First-principles data

Q: What does hybrid DFT (HSE06) give for a Si–H defect pair (Si_N–Hᵢ) in beta-silicon nitride [No. 176] (on the N site with 3 Si neighbours at a mean 1.74 Å, net spin 1 μB at charge -1 and 0 μB at charge -2, in a metastable form at charge -1) (remark: one charge is never the lowest (negative U); the pair isn't bound at some charges; such barriers missed their lab check, and real ones can be far lower)?
A: The classical capture barrier from the configuration-coordinate curves (electron capture at charge -1) is 0.16 eV, the Marcus capture barrier (electron capture at charge -1) is 0.27 eV and the Marcus capture barrier (hole capture at charge -2) is 0.93 eV.

Task: estimate the PBEsol ΔSCF on r2SCAN+rVV10 geometries result for a Sn atom (bonded to 4 N) of intact adsorbed Sn(NMe2)4 on clean TiN(100) (coverage 0.86 per nm²) (remark: its lab check passed, but had no case like this; its calibration, in a metal, may not carry over; at best metastable, as a reacted form is lower).
Answer: core-level Sn 3d5/2 binding energy (from the Fermi level, calibrated to one measured line) 486.68 eV

Task: estimate the r2SCAN+rVV10 on rev-vdW-DF2 geometries result for an ordered monolayer of the amine C6H7N (R-NH2 → RNH2*, R = phenyl) on bare Re(0001) surface (5.08 molecules per nm², 2 per cell) (remark: not checked against measurements).
Answer: work function of the uncoated surface 5.18 eV

Q: What does DD-PBE0 on HSE06 geometries give for a Ti-for-Hf substitution in hafnium oxide [No. 29] (charge -2, spin 1, about C1 symmetry, nucleus: Hf with 7 O at 2.06 to 2.28 Å, 3.51 Å from the atom with the most spin) (remark: hardly checked against measurements for such a metal; the electron may be partly the host's own; the isotropic part lacks core polarization)?
A: The isotropic ¹⁷⁷Hf hyperfine coupling a is 2.88 MHz and the axial ¹⁷⁷Hf hyperfine coupling b (A∥ = a + 2b) is 0.13 MHz.

Q: What does hybrid DFT (HSE06) give for a N–vacancy defect pair (N_O–V_O) in α-alumina (net spin 0 μB at charge +1 and 1 μB at charge 0) (remark: such barriers missed their lab check, and real ones can be far lower)?
A: The Marcus capture barrier (electron capture at charge +1) is 1.04 eV, the classical capture barrier from the configuration-coordinate curves (hole capture at charge 0) is 1.31 eV and the Marcus capture barrier (hole capture at charge 0) is 1.10 eV.

Q: What does transition-state theory with Eckart tunneling on CCSD(T)//ωB97X-D3(BJ) give for the gas-phase oxidative addition RhCp + H2S → RhHCp(SH) (remark: the same calculation in ωB97M-V missed its lab check on rates; in ωB97M-V at 300 °C it's limited by collisions, so only an upper bound; part of the path wasn't followed, so the barrier may be higher; needs a change of spin, so may be far slower; overstated, as the saddle lies below the reactants; may be far slower at low pressure; its basis overbinds saddles with such heavy atoms, so the barrier is probably too low)?
A: The log10 of the rate constant in cm³ molecule⁻¹ s⁻¹ (100 °C, triplet path, high-pressure limit) is -9.4, the log10 of the rate constant in cm³ molecule⁻¹ s⁻¹ (200 °C, triplet path, high-pressure limit) is -9.3, the log10 of the rate constant in cm³ molecule⁻¹ s⁻¹ (300 °C, triplet path, high-pressure limit) is -9.3 and the log10 of the rate constant in cm³ molecule⁻¹ s⁻¹ (400 °C, triplet path, high-pressure limit) is -9.3.

Q: What does rev-vdW-DF2 give for subsurface interstitial O under the W(110) surface (the most weakly bound atom of an adsorbed layer of 5.3 O atoms/nm² (3 per cell), with the others left on the surface, most stable site up to 2.15 Å deep) (remark: this method missed its lab check on pure metals; metastable, as a structure with another adatom moved lies lower)?
A: The energy relative to O on the surface is 4.08 eV.

Q: What does hybrid DFT (HSE06) give for a Nb–F defect pair (Nb_Zr–Fᵢ) in monoclinic zirconia [No. 14] (charge -1, spin 1/2, about C1 symmetry, nucleus: Zr with 7 O at 2.05 to 2.30 Å, 3.38 Å from the atom with the most spin) (remark: hardly checked against measurements for such a metal; the isotropic part lacks core polarization)?
A: The axial ⁹¹Zr hyperfine coupling b (A∥ = a + 2b) is 0.40 MHz.

Q: What does DFT (r2SCAN) give for Ga on Al's site next to interstitial N in wurtzite AlN [P63mc] (charge +1, Cs symmetry, local vibrational mode: the only one, mainly a stretch of N-N)?
A: The harmonic wavenumber is 1512 cm-1, the harmonic wavenumber (¹⁵N in place of ¹⁴N at the defect's N) is 1486 cm-1 and the harmonic wavenumber (¹⁵N in place of ¹⁴N at an N 1.27 Å from the defect's N) is 1488 cm-1.

Q: What does r2SCAN+rVV10 give for a single Co adatom on one layer of pseudomorphic Re on Ru(0001) (remark: the added element's arrangement is assumed)?
A: The distance to the nearest Re atom (at its lowest site) is 2.45 Å, the height above the clean surface's outermost atom (at its lowest site) is 1.88 Å, the Bader charge (at its lowest site) is 0.12 e, the magnitude of its Hirshfeld spin moment (at its lowest site) is 2.07 μB and the energy in the hcp hollow less that in the fcc hollow is -0.163 eV.

Q: What does transition-state theory with Eckart tunneling on ωB97M-V//ωB97X-D3(BJ) give for the gas-phase ligand exchange Ru(EtCp)(dmpd) + AlCl3 → Ru(dmpd)Cl + Al(EtCp)Cl2 (dmpd: 2,4-dimethylpentadienyl) (remark: not checked against measurements; in ωB97M-V at 300 °C it's limited by the products' separation, so only an upper bound; a lower saddle may exist; the pair may be trapped as a complex)?
A: The log10 of the rate constant in cm³ molecule⁻¹ s⁻¹ (100 °C, high-pressure limit) is -36.1, the log10 of the rate constant in cm³ molecule⁻¹ s⁻¹ (200 °C, high-pressure limit) is -30.1, the log10 of the rate constant in cm³ molecule⁻¹ s⁻¹ (300 °C, high-pressure limit) is -26.2 and the log10 of the rate constant in cm³ molecule⁻¹ s⁻¹ (400 °C, high-pressure limit) is -23.5.

Q: What does CCSD(T)//ωB97X-D3(BJ) give for the reaction SnF₄(PH₃)(g) → SnF₃(PH₃)(g) + F(g) (remark: not checked against measurements)?
A: The bond dissociation energy at 0 K is 4.83 eV.

Task: estimate the ωB97M-V//ωB97X-D3(BJ) result for the gas-phase dissociative electron attachment e⁻ + Ti(NEt2)4 → Ti(NEt2)3 + NEt2⁻ (remark: not checked against measurements).
Answer: thermochemical threshold energy at 0 K 2.53 eV

Task: estimate the hybrid DFT (HSE06) result for a Sr-for-Be substitution in wurtzite beryllium oxide [No. 186].
Answer: highest stable charge 1 e and lowest stable charge -2 e

Task: estimate the hybrid DFT (HSE06) result for a W–O defect pair (W_Hf–Oᵢ) in ordered Hf₀.₅Zr₀.₅O₂ [No. 7] (polar orthorhombic phase, Hf and Zr in alternate (001) planes, charge +1, spin 1/2, about C1 symmetry, nucleus: Hf with 7 O at 2.02 to 2.25 Å, 3.14 Å from the atom with the most spin) (remark: hardly checked against measurements for such a metal; this charge is never the stable one; the isotropic part lacks core polarization).
Answer: principal ¹⁷⁷Hf hyperfine value (smallest in size) -3.15 MHz, principal ¹⁷⁷Hf hyperfine value (middle in size) -3.36 MHz and principal ¹⁷⁷Hf hyperfine value (largest in size) -3.67 MHz

Task: estimate the LAK on r2SCAN geometries result for an H atom (neighbours In at 1.83 Å (which has 4 O); nearest O at 2.63 and 2.74 Å) at an O vacancy with one H 2.5 Å away (charge -1; as H on metal; the missing O was bonded to 3 In and 1 Zn; the metals nearest to the vacant site are In at 1.6 Å, In at 1.8 Å, Zn at 2.7 Å, In at 2.7 Å and In at 3.3 Å) in amorphous In-Ga-Zn oxide (In:Ga:Zn = 5:1:3) (remark: such values missed their lab check, which had only other elements; a learned potential made the glass; metals trap two of the electrons, and in HSE06 such forms are almost never as stable as charge +1).
Answer: quadrupole coupling C_Q of ²H 0.042 MHz and field-gradient asymmetry η 0.21

Task: estimate the DFT (r2SCAN) result for a Li–Li defect pair (Li_Zn–Li_Zn) in cubic zinc selenide (charge 0, Cs symmetry, atom: the defect's Li with the shorter distance to its nearest Se, with 4 Se as neighbours).
Answer: single-atom (Einstein) wavenumber (stiffest axis, with all other atoms held) 490 cm-1, single-atom (Einstein) wavenumber (middle axis, with all other atoms held) 414 cm-1 and single-atom (Einstein) wavenumber (softest axis, with all other atoms held) 180 cm-1

Task: estimate the rev-vdW-DF2 result for Rh(CH₂CHCH₂)(CO)₂ adsorbed on O-precovered Rh(111) with 7.9 O atoms per nm² (1.01 nm² cell) (remark: the layer rearranges into a higher form than its reference, and a lower one may exist; the search may have missed a lower arrangement of the layer).
Answer: net Bader charge on the adsorbate 0.17 e, work function change on adsorption -1.12 eV and highest harmonic wavenumber of the adsorbate 3130 cm-1

Q: What does r2SCAN molecular dynamics give for one impact of a neutral 25 eV Xe atom on initially bare Si(100), with buckled dimers (p(2×2)), after adding 13.5 F per nm² (incident along the normal, aimed at a point 0.1 Å from the highest Si atom, on a line that passes 1.30 Å from F 0.8 Å above the top and 1.50 Å from F 0.6 Å above the top, slab at 0 K, depths below the host's highest atom, negative above it) (remark: the slab is thin for this impact; one trajectory, not a mean)?
A: The depth of the projectile (at 88.8 fs) is -0.93 Å, the depth of the projectile (at 130.3 fs) is -0.71 Å, the depth of the projectile (at 213.8 fs) is -0.63 Å, the depth of the projectile (at 340.7 fs) is -1.44 Å, the depth of the projectile (at 466.7 fs) is -3.04 Å and the depth of the projectile (at 550.7 fs) is -4.13 Å.

Task: estimate the r2SCAN-D4//ωB97X-D3(BJ) result for the gas-phase dissociative ionization e⁻ + Si(NMe2)(OMe)3 → Si(OMe)3 + NMe2⁺ (rearranged) + 2 e⁻ (remark: not checked against measurements).
Answer: thermochemical threshold energy at 0 K 9.99 eV

Task: estimate the hybrid DFT (HSE06) result for a Mg–Zn defect pair (Mg_Ga–Zn_Ga) in β-gallium oxide (in its lowest form at each charge) (remark: the spin is unsure; the supercell may bias an open shell's anisotropy; not checked against measurements).
Answer: transition level above the valence band top at a hydrostatic volume change of -1.5% (0/-1) 0.975 eV, transition level above the valence band top at a hydrostatic volume change of +1.5% (0/-1) 1.026 eV, transition level above the valence band top at -2% biaxial strain in the (001) plane (0/-1) 0.887 eV, transition level above the valence band top at +2% biaxial strain in the (001) plane (0/-1) 1.041 eV, transition level above the valence band top at -1% strain under uniaxial stress along [100] (0/-1) 0.958 eV and transition level above the valence band top at +1% strain under uniaxial stress along [100] (0/-1) 1.042 eV

Task: estimate the rev-vdW-DF2 result for a cyclopentadienyl (Cp) adlayer on Si/Ti-terminated Ti₅Si₃(0001) (1.44 nm² cell) (remark: the program warned about an electronic state).
Answer: work function (0.7 per nm²) 4.17 eV, mean Bader charge per adsorbate (0.7 per nm²) -0.69 e and work function (1.4 per nm²) 3.88 eV

Task: estimate the r2SCAN ΔSCF result for a Ca–Be defect pair (Ca_Ga–Beᵢ) in wurtzite gallium nitride (charge +1, atom: Be with 3 N at 1.59 to 1.67 Å and 5 Ga at 2.21 to 2.53 Å, part of the defect) (remark: such values missed their lab check, which had only other elements).
Answer: core-level Be 1s binding-energy shift (relative to Be on Ga's site at charge -1) 1.87 eV

Task: estimate the DFT (r2SCAN) result for substitutional Ga on the As site near the interface of Al₂O₃ on cation-terminated In₀.₅Ga₀.₅As(001) (5.0 Å into the In0.5Ga0.5As from interface 1, the upper cation-terminated (001) face of In0.5Ga0.5As against Al2O3, at a site bonded to 2 Ga + 2 In) (remark: one site in one model; shallow levels aren't counted).
Answer: stable charge across the gap of In0.5Ga0.5As 0.00 e